Calculated properties

- KTlAl2F8 (Cmmm), +2% biaxial strain in the (001) plane: GGA-PBEsol unit-cell parameter a 7.322 Å, b-axis length 7.322 Å, unit cell dimension c 6.204 Å, mass per unit volume 4.488 g/cc, average nearest-neighbor distance ⟨dNN⟩ 1.988 Å, minimum first-shell coordination distance d_min of K 2.910 Å
- HgCuBr2 (P-4m2): r²SCAN+D3(BJ) density of states within about 0.2 eV of the Fermi energy 0.584 states/eV per atom, ⟨vF⟩ 2.478 10⁵ m/s
- Lu2O2S (lutetium oxysulfide) (P-3m1): r²SCAN directional harmonic mean hole mass ⟨1/mh*⟩⁻¹ 0.915 m_0
- Al3As2Sb (Imm2): GW (G₀W₀@PBE) theoretical bandgap energy 1.68 eV